Within one-shot HSE06 on r2SCAN+rVV10 orbitals and geometries, a substrate-free ultrathin film of anatase-type TiO₂ (parent space group I41/amd, (101) orientation, 4 cation layers) (at -2% biaxial strain, bare) (remark: this method missed its lab check; the k-mesh can miss a band edge) is found to have an ionisation energy (from the bulk band edge, mean of both faces) of 8.34 eV. the reaction cyclo[CH₂CH₂CH₂CH₂CH₂]* → cyclo[CH₂CH₂CH₂CH₂CH]* + H* on Si-terminated NiSi₂(111) was studied in harmonic transition-state theory on rev-vdW-DF2 (remark: this method missed its lab check on barriers), where its log10 of the forward rate constant in s⁻¹ (200 °C) equals -1.9, its log10 of the forward rate constant in s⁻¹ (300 °C) equals 0.5, its log10 of the forward rate constant in s⁻¹ (400 °C) equals 2.2, its log10 of the backward rate constant in s⁻¹ (300 °C, per site at unit coverages) equals -2.6 and its log10 of the reaction probability per collision from the gas (300 °C) equals -12.1. A Zn atom (neighbours O at 1.90, 1.98 and 2.00 Å; nearest metal Zn at 2.80 Å; 1.89 Å from the defect) with the most spin in its sphere at an O vacancy holding one H (charge 0; as H on metal; the missing O was bonded to 1 In and 3 Zn; nearest metals Zn at 1.9 Å, Zn at 2.0 Å, In at 2.2 Å, Zn at 2.2 Å and Zn at 3.1 Å) in amorphous 5:1:6 indium-gallium-zinc oxide was studied in r²SCAN (remark: a learned potential made the glass; it may ionize in a larger cell; this form is never the stable one in HSE06), where its net s spin on the atom (in its PAW sphere) equals 0.054 electrons, its net p spin on the atom (in its PAW sphere) equals 0.042 electrons and its net d spin on the atom (in its PAW sphere) equals 0.006 electrons. rutile TiO₂ with 1 Ti replaced by Zr in a supercell of 16 formula units (stress-free, space group Fmmm, the ideal rutile cell's axes a ≤ b) was studied in r2SCAN+rVV10 (remark: this method missed its lab check; functionals disagree on whether it's polar; its symmetry isn't settled; undoped rutile TiO2 comes out much too soft), where its soft-mode frequency along a equals 16 cm-1, its soft-mode frequency along b equals 16 cm-1, its soft-mode frequency along c equals 23 cm-1, its soft-mode share of the ionic permittivity along a equals 0.77, its soft-mode share of the ionic permittivity along b equals 0.77 and its soft-mode share of the ionic permittivity along c equals 0.87. CCHCHC* dissociation to 2 CHC* on the Si termination of NbSi₂(101̄2) was studied in RPBE//rev-vdW-DF2 (remark: not checked against measurements), where its reaction energy (each species adsorbed separately) equals -0.07 eV. The etch step (*O)2SiCl2 + HF(g) → (*O)SiCl2F + *OH (HF breaking the Si-O back bond; once the site has reacted with 1 HCl) on α-cristobalite SiO2(101) with 4.9 single silanols per nm² (1.63 nm² cell) was studied in rev-vdW-DF2//r2SCAN+rVV10 (remark: r2SCAN+rVV10 missed its lab check on barriers), where its activation barrier (from the adsorbed state) equals 1.56 eV, its transition-state energy (relative to the separated reactants) equals 0.98 eV and its reverse barrier equals 0.96 eV. IrI3 adsorbed on Al/Ir-terminated IrAl(110) was studied in rev-vdW-DF2 (remark: this method missed its lab check on binding energies; some starts fell apart, so it may be short-lived), where its harmonic free energy of adsorption at 10 Pa (200 °C) equals -4.38 eV, its harmonic free energy of adsorption at 10 Pa (300 °C) equals -4.07 eV and its harmonic free energy of adsorption at 10 Pa (400 °C) equals -3.77 eV. the reaction CNH* → NH* + C* on Si/Ti-terminated C54-TiSi2(131) (axes a < b < c) was studied in optB88-vdW//rev-vdW-DF2 (remark: not checked against measurements; the surface itself rearranges), where its reaction energy (each species adsorbed separately) equals -0.84 eV. An O atom (bonded to 1 In, 1 Ga and 1 Zn; 3.98 Å from the defect) at an O vacancy holding one H (charge -1; as H on metal; the missing O was bonded to 1 Ga and 2 Zn; nearest metals Ga at 1.5 Å, Zn at 1.7 Å, Zn at 1.8 Å, Zn at 2.7 Å and Ga at 3.3 Å) in amorphous 1:3:6 indium-gallium-zinc oxide was studied in r²SCAN (remark: such values missed their lab check; a learned potential made the glass; metals trap two of the electrons, and in HSE06 such forms are almost never as stable as charge +1), where its quadrupole coupling C_Q of ¹⁷O equals 5.39 MHz and its field-gradient asymmetry η equals 0.37. Within LAK + Boltzmann transport, O/Ru₂Al₃(110), Os₂Al₃-type substrate, one adsorbed O atom per cell (155 Å² surface cell) (remark: the same calculation in r2SCAN missed its lab check on pure metals) is found to have a diffuseness 1 - p of electron scattering (share of drift momentum lost, 0 if specular) of 0.759, an added resistivity times thickness per surface of a thick film (averaged over current directions) of 38.95 μΩ cm nm, an added resistivity times thickness per surface of a thick film (current along [1-10]) of 24.34 μΩ cm nm, an added resistivity times thickness per surface of a thick film (current along [001]) of 53.55 μΩ cm nm, a diffuse-scattering cross-section per defect of 54.7 Å² and a rise in resistivity times thickness over the clean surface's, scaled to one defect per nm² of 28.07 μΩ cm nm. charge-compensated In-doped tetragonal HfO₂ (P42/nmc) with In on 6.25% of cation sites and vacancies on 1.56% of O sites (clamped to the polar phase's (111) plane at 0% biaxial strain, in its own lowest orientation, one quasi-random Hf30In2O63 cell) was studied in r2SCAN+rVV10 (remark: the tetragonal cell is distorted, and is tetragonal only on average), where its volume per cation site equals 33.20 Å³ and its mean in-plane stress (positive if tensile) equals -0.5 GPa. NO precursor or reactant on an unpassivated β-Ga₂O₃(010) surface (coverage 0.73 per nm², intact) was studied in ωB97M-V//r2SCAN+rVV10 (remark: not checked against measurements; the surface is metastable, as it has a lower form; a bond of the surface opens), where its adsorption energy (negative if bound) equals -0.65 eV. Within HSE06 on r2SCAN geometries, an O atom (bonded to 2 In and 1 Ga; 3.18 Å from the defect) at an O vacancy (charge +2; the missing O was bonded to 3 In and 1 Ga; nearest metals In at 2.1 Å, Ga at 2.3 Å, In at 2.5 Å, In at 3.0 Å and Ga at 3.3 Å) in InGaZnO₄ with an amorphous structure (remark: such values missed their lab check; a learned potential made the glass; includes a lasting rearrangement of the glass) is found to have a quadrupole coupling C_Q of ¹⁷O of 4.98 MHz. One impact of a neutral 8 eV He atom on adsorbate-free W(100) (incident along the normal, on a line that passes 0.93 Å from W at the top and 1.44 Å from W 1.5 Å below the top, slab at 0 K, depths below the host's highest atom, negative above it) was studied in r2SCAN molecular dynamics (remark: one trajectory, not a mean), where its kinetic energy of the slab (at 19.6 fs) equals 0.23 eV, its kinetic energy of the slab (at 23.6 fs) equals 0.26 eV, its kinetic energy of the slab (at 32 fs) equals 0.34 eV, its kinetic energy of the slab (at 39.1 fs) equals 0.30 eV, its kinetic energy of the slab (at 42.5 fs) equals 0.27 eV and its kinetic energy of the slab (at 49.4 fs) equals 0.22 eV. Within PBEsol + defect scattering theory, an yttrium-on-silicon antisite defect in yttrium monosilicide (YSi) in Cmcm (remark: not checked against measurements) is found to have a residual resistivity in the dilute limit (averaged over directions) of 104 μΩ cm per at.%. BaAl2Ge2 in Pnma (r2SCAN structure, axes b < a < c) was studied in PBEsol, where its ballistic conductance per area (across the (111) plane) equals 0.0757 ×10¹⁵ S/m². atomic H adsorbed on Si-terminated tetragonal MoSi2(112) precovered with 14.5 Si per nm² (1.24 nm² cell) was studied in optB88-vdW//rev-vdW-DF2 (remark: the same calculation in rev-vdW-DF2 missed its lab check on clean surfaces; the layer is metastable), where its formation energy (against H2(g)) equals -0.77 eV and its change in adsorption energy from the clean surface (positive if weaker) equals -0.23 eV. Within HSE06 on r2SCAN+rVV10 geometries, an isolated slab with 3 metal-atom layers built from bulk ferroelectric Pca21 Hf₀.₅Zr₀.₅O₂ in the (110) orientation (polar axis c, Hf and Zr in alternate planes, bare) (remark: not checked against measurements) is found to have an energy of the crystal that it was cut from relative to the bulk monoclinic (P21/c) phase of 67.1 meV per cation. V_O with added N near the a-HfO₂/a-InGa₃Zn₂O₈ interface (2.5 Å into the amorphous InGa3Zn2O8 from interface 1) was studied in r²SCAN (remark: one site in one model; the glass itself may hold the carrier; includes a wider rearrangement of the stack; the same calculation in HSE06 missed its lab check), where its transition level above valence band of amorphous InGa3Zn2O8 (+1/0) equals 1.21 eV and its transition level above valence band of amorphous InGa3Zn2O8 (0/-1) equals 1.55 eV. The reaction RuCpEt(CO)2 → RuC9H10O2* (in which the surface's Si-N bond parts; RuCpEt(CO)2 = dicarbonyl(cyclopentadienyl)(ethyl)ruthenium) at a full inhibitor layer of acetic acid (bound by AcOH + NH2* → C2H3O2* + NH3; 4.3 per nm²) on a-Si₃N₄ with 4.3 NH₂/nm² and 4.3 NH/nm² (1.16 nm² cell, gas at 10 Pa) was studied in transition-state theory on HSE06-D3(BJ)//r2SCAN+rVV10 (remark: not checked against measurements; its edge-sharing tetrahedra may be unusually reactive; one patch of a glass that a learned potential made; the slab has a lower form; with estimated vibrations), where its Arrhenius activation energy of the reaction from the adsorbed state (250 °C) equals 1.70 eV, its log10 of the rate constant of the reaction from the adsorbed state in s⁻¹ (250 °C) equals -6.1, its log10 of the reverse rate constant in s⁻¹ (250 °C) equals -1.3 and its log10 of the forward rate per site in s⁻¹, ignoring the reverse reaction (250 °C) equals -12.9. the isolated neutral He–Au diatomic system (lowest electronic state found, head-on collision, by centre-of-mass energy) was studied in scalar-relativistic ωB97M-V (remark: not checked against measurements), where its distance of closest approach (at 1 eV) equals 1.755 Å, its distance of closest approach (at 3 eV) equals 1.431 Å, its distance of closest approach (at 10 eV) equals 1.148 Å, its distance of closest approach (at 30 eV) equals 0.914 Å, its distance of closest approach (at 100 eV) equals 0.672 Å and its distance of closest approach (at 300 eV) equals 0.4803 Å. the reaction Ru(C2H5)Cp(CO)2* → Ru(cyclo[CCHCHCHCH])(C2H5)(CO)2* + H* on Ru(0001) precovered with 10.1 H per nm² (1.59 nm² cell) was studied in optB88-vdW//rev-vdW-DF2 (remark: the same calculation in rev-vdW-DF2 missed its lab check on clean surfaces' barriers; the search may have missed a lower arrangement of the layer), where its activation barrier from the adsorbed reactant equals 0.59 eV, its energy of the transition state relative to the gas-phase reactant equals -1.79 eV and its energy of the transition state less that on the clean surface, both relative to the gas equals 0.56 eV. the gas-phase dissociative electron attachment e⁻ + SeO2Cl2 → SeO2Cl + Cl⁻ was studied in PBE0-D3(BJ)//ωB97X-D3(BJ) (remark: not checked against measurements), where its thermochemical threshold energy at 0 K equals -1.53 eV. the gas-phase dissociation Mo(PhEt)2⁺ → Mo(PhEt) + PhEt⁺ (PhEt: ethylbenzene) was studied in ωB97M-V//ωB97X-D3(BJ) (remark: not checked against measurements), where its dissociation energy at 0 K equals 6.98 eV. Within B2GP-PLYP-D3(BJ)//ωB97X-D3(BJ), the gas-phase dissociation Hnacnac → nacnac + H (parent molecule: N,N'-dimethyl-2,4-pentanediimine (enamine), nacnac: the neutral radical of the N,N'-dimethyl-2,4-pentanediiminato ligand) (remark: not checked against measurements; spin-contaminated) is found to have a bond dissociation energy at 0 K of 3.96 eV. ZrCl₄ adsorbed at the bare (1̄11) face of monoclinic HfO₂ (coverage 0.76 per nm², intact) was studied in HSE06-D3//r2SCAN+rVV10 (remark: not checked against measurements; partly dissociated, with a bond stretched by over 18%), where its adsorption energy (negative if bound) equals -3.76 eV. Within detailed balance with unit sticking on rev-vdW-DF2, CH₃I adsorbed on the (110) facet of Al₃Ta with Al as the terminating layer (remark: this method missed its lab check on binding energies) is found to have a log10 of the desorption rate constant in s⁻¹ (200 °C) of 10.5, a log10 of the desorption rate constant in s⁻¹ (300 °C) of 11.1 and a log10 of the desorption rate constant in s⁻¹ (400 °C) of 11.6. Within LAK + Landauer transport, Si substituting for Al at the (211) twin boundary in θ-CuAl2 (2.71 solute atoms per nm²) (remark: the same calculation in r2SCAN missed its lab check on pure metals' clean boundaries; may include another fault beside the boundary; may not be converged) is found to have a specific resistance added to the clean boundary's of 0.049 fΩ m², a specific resistance of 0.997 fΩ m², a mean electron reflection probability of 48.2 % and a Landauer conductance per area of 0.4833 ×10¹⁵ S/m². Within r²SCAN, an O atom (bonded to 3 Ga; 2.89 Å from the defect) at an O vacancy holding one H (charge +1; as H on metal; the missing O was bonded to 2 Ga and 1 Zn; nearest metals Ga at 1.9 Å, Ga at 2.0 Å, Ga at 3.2 Å, Ga at 3.3 Å and Zn at 3.5 Å) in Ga-Zn-O in the amorphous phase (Ga:Zn at. ratio 5:1) (remark: not checked against measurements; a learned potential made the glass; without the cell's charged background, about 0.2 eV higher per unit of positive charge; with the core hole its sign may differ) is found to have an initial-state O 1s binding-energy shift (relative to its element's mean in the defect-free film) of 0.72 eV and an initial-state O 1s binding-energy shift (relative to the same atom without the defect) of 0.25 eV. the aqueous transformation of the reactants HF and In(OH)₂(NHIn(OH)₂(H₂O))(H₂O) into the products In(OH)₂(NH₂)(H₂O) and InF(OH)₂(H₂O) (undissociated molecules at 1 mol/L in pure water, no explicit solvent) was studied in PBE0-D3(BJ)/SMD//B3LYP-D4 (remark: checked against only a few measurements; the continuum hydrates HF too weakly), where its Gibbs energy of reaction at 25 °C equals -40.7 kJ/mol. gaseous AlH2Me⁺ (doublet, cation of: dihydrido(methyl)aluminium) was studied in ωB97X-D3(BJ), where its Hirshfeld charge on the Al atom equals 0.81 e, its Hirshfeld charge on each lone H on the central Al equals -0.07 e, its Hirshfeld charge on the methyl ligand equals 0.33 e, its Hirshfeld spin population on the Al atom equals 0.17, its Hirshfeld spin population on each lone H on the central Al equals 0.06 and its Hirshfeld spin population on the methyl ligand equals 0.74. The reaction O-[C4H12NSi]* + Ru(EtCp)2 → O-Ru(EtCp)* + [C4H12NSi]EtCp (Ru(EtCp)2 = bis(ethylcyclopentadienyl)ruthenium) at a full inhibitor layer of bis(dimethylamino)dimethylsilane (bound by SiMe2(NMe2)2 + H* → SiC4H12N* + C2H7N; 1.8 per nm²) on amorphous Al2O3 with 7.2 OH per nm² (1.11 nm² cell, gas at 10 Pa) was studied in transition-state theory on optB88-vdW//r2SCAN+rVV10 (remark: not checked against measurements; from a constrained structure, not a true saddle; one patch of a glass that a learned potential made; the final products' energy is unknown; the slab has a lower form; with estimated vibrations), where its log10 of the net rate per site in s⁻¹, ignoring competing reactions (150 °C) equals -62.7, its log10 of the net rate per site in s⁻¹, ignoring competing reactions (250 °C) equals -51.2 and its log10 of the net rate per site in s⁻¹, ignoring competing reactions (350 °C) equals -43.4.